Computed values

| Crystal | System | Theory | Result |
|---|---|---|---|
| α-cristobalite SiO2(101) with 4.9 single silanols per nm² | reaction O-AlCl(OH)* + H2O → O-Al(OH)2* + HCl (co-reactant's ligand exchange; following O-H* + AlCl3 → O-AlCl2* + HCl and then O-AlCl2* + H2O → O-AlCl(OH)* + HCl; the grafted Al is bonded to one O and one OH of the surface), 1.63 nm² cell | r²SCAN+rVV10 | pre-reaction HOMO level of the slab relative to E_vac -8.03 eV; lowest unoccupied energy level of the starting slab with respect to vacuum -1.67 eV; E_HOMO − E_vac of the slab after the reaction step with any gaseous product removed -7.58 eV; lowest unoccupied eigenvalue of the final-state slab (E_vac = 0, any gas-phase product removed) -1.38 eV |
| (0001) face of β-Si3N4 carrying 6.0 Si–H and 6.0 NH per nm² | etch step (*N)2(*NH)SiH + HF(g) → (*N)(*NH)SiHF + *NH (HF breaking the Si-N back bond (to *N)), 1.50 nm² surface cell | r²SCAN+rVV10 | E_HOMO (slab, before reaction, vs. vacuum) -5.15 eV; pre-reaction lowest unoccupied energy level of the slab with respect to vacuum -0.64 eV; outward dipole moment of the cell with the products adsorbed, relative to the unreacted surface -0.03 e Å |